{"formula": "In2Al5AsP6", "sg": "Cm", "xc": "DFT (PBEsol)", "energy of formation [eV per atom]": -0.44}
{"formula": "InGaAl2Sb4", "sg": "I-42m", "xc": "HSE06@PBE", "calculated band gap [eV]": 1.15}
{"formula": "SnSi2Ge3", "sg": "I-4m2", "xc": "HSEsol", "calculated band gap [eV]": 0.72}
{"formula": "ScTaAl2", "sg": "Pmn21", "xc": "DFT (PBEsol)", "lattice constant a [Å]": 3.764, "lattice constant b [Å]": 7.443, "lattice constant c [Å]": 5.219, "density [g/cm³]": 6.357, "mean distance to the nearest neighbour [Å]": 2.632, "shortest distance between two atoms [Å]": 2.542}
{"formula": "rock-salt TaC", "sg": "Fm-3m", "xc": "r2SCAN+SOC", "remark": "doubtful", "density of states within about 0.4 eV of the Fermi level [states/eV per atom]": 0.293}
{"formula": "Na2MgZnAs2", "sg": "P-4m2", "case": "neutral interstitial H, 24-atom simulation cell, -2% equibiaxial strain parallel to (001)", "xc": "DFT (PBEsol)", "largest shift of a host atom [Å]": 0.148}
{"formula": "NbMoC2", "sg": "P-3m1", "case": "neutral C interstitial, 36-atom cell", "xc": "r2SCAN meta-GGA", "density of states within about 0.4 eV of the Fermi level [states/eV per atom]": 0.496}
{"formula": "InGaNSb", "sg": "P3m1", "case": "(11-20) surface, 3.9 Å film", "xc": "DFT (PBEsol)", "surface energy [J/m²]": 0.24}
{"formula": "GaAl2As3(100)", "sg": "Imm2", "case": "thickness t = 8.0 Å", "xc": "DFT (PBEsol)", "calculated smallest direct gap [eV]": 1.269}
{"formula": "ThPt2Si2", "sg": "Immm", "case": "neutral interstitial N, in-plane strain: -1.2% biaxial, plane: (100), cell size: 25 atoms, μi = μi(pure element)", "xc": "r2SCAN meta-GGA", "remark": "doubtful: it includes the strain energy of another functional's geometry", "defect formation energy [eV]": 1.19}
{"formula": "TiW", "sg": "Cmmm", "case": "(010) surface, 11.4 Å film", "xc": "optB88-vdW", "density of states within about 0.2 eV of the Fermi level [states/eV per atom]": 1.445}
{"formula": "GeSSe", "sg": "P3m1", "case": "Sb substituting for Ge, 1 in 9", "xc": "r2SCAN+D3(BJ)", "substitution energy [eV]": 0.18}
{"formula": "ZrNCl", "sg": "R-3m", "xc": "r2SCAN+rVV10", "mean electron mass [electron masses]": 0.81}
{"formula": "In3P2As", "sg": "Imm2", "xc": "DFT (PBE)", "calculated widest gap near the Fermi level [eV]": 0.219, "calculated gap between filled and empty levels [eV]": 0.219}
{"formula": "MoSSe", "sg": "P3m1", "case": "nanosheet, 4L", "xc": "rev-vdW-DF2", "remark": "doubtful", "ionization potential [eV]": 6.03}
{"formula": "Ga2NAs(11-20)", "sg": "P3m1", "case": "thickness t = 7.1 Å", "xc": "PBEsol+D3(BJ)", "calculated smallest direct gap [eV]": 0.651}